## TiW [#65], -3% biaxial strain parallel to (001), zero out-of-plane strain
PBE results
computed band gap E<sub>g</sub>: 0.0 eV

## Hf<sub>2</sub>Zr<sub>3</sub>O<sub>10</sub> [#166], +1.5% isotropic strain within the (11-20) plane
SevenNet-l3i5+D3(BJ) (machine-learned potential) results
mean atomic volume: 11 Å³/atom

## Zn<sub>2</sub>SSe [#166]
LDA results
near-Fermi-level density of states (DOS, window half-width ≈ 0.2 eV): 0.184 states/eV per atom

## perovskite-type LaRh<sub>3</sub>B
PBE results
near-Fermi-level density of states (DOS, window half-width ≈ 0.2 eV): 0.717 states/eV per atom

## Rb2TeBr6 [Fm-3m], on the lattice of Rb2TeCl6
PET-OMat-S (machine-learned potential) results
remark: without LO-TO splitting
highest Γ-point phonon frequency: 202 cm-1

## AuSbSSe [Amm2], at 0.5 GPa
PW91 results
computed band gap E<sub>g</sub>: 0.0 eV

## tetragonal BiOBr, uniaxial strain ε = +0.75% along [100]
rev-vdW-DF2 results
softest optical mode frequency at q = 0 (negative if unstable): 62.09 cm-1

## vacancy-ordered double perovskite Rb<sub>2</sub>SnBr<sub>6</sub> [#225], P = 4 GPa
PBEsol results
a-axis length: 10.04 Å
volumetric mass density: 5.040 g/cm³
average distance from each atom to its closest neighbor: 2.792 Å
minimum first-shell coordination distance d<sub>min</sub> of Sn: 2.575 Å
d<sub>max</sub> from Sn to its first coordination shell: 2.575 Å
volume change: -15.47 %
experiment: Rb2SnBr6 (J1_1 (K2PtCl6 type), Fm-3m) at ambient pressure: a = 10.6 Å (diffraction)

## GeSiN2O [P21]
r²SCAN0 results
computed band gap E<sub>g</sub>: 6.3 eV

## HfZr3O8 [C2/m]
PBEsol results
mean atomic volume: 13 Å³/atom

## BiSbTe<sub>3</sub> [#160], -2.25% biaxial strain parallel to (0001), zero out-of-plane strain
PBE+D3(BJ) results
softest optical mode frequency at q = 0 (negative if unstable): 50.06 cm-1

## Ag<sub>2</sub>Cu<sub>3</sub>NiSn<sub>2</sub> [#6]
LDA results
near-Fermi-level density of states (DOS, window half-width ≈ 0.2 eV): 0.339 states/eV per atom

## Al4N3As [P3m1]
PBE+D3(BJ) results
remark: doubtful: the cells may differ in a second way, such as a distortion that only some of them made, so their differences needn't come from the stated change
near-Fermi-level density of states (DOS, window half-width ≈ 0.4 eV): 0.164 states/eV per atom

## ZrGe<sub>3</sub>O<sub>8</sub> [#8]
PBEsol results
E<sub>form</sub>: -2.0 eV per atom

## NaAg<sub>3</sub>Cl<sub>4</sub> [#215]
PBE results
C44: 4.79 GPa

## LuF<sub>3</sub> [#164], uniaxial strain ε = -3.6% along [0001]
LDA results
softest optical mode frequency at q = 0 (negative if unstable): -41.64 cm-1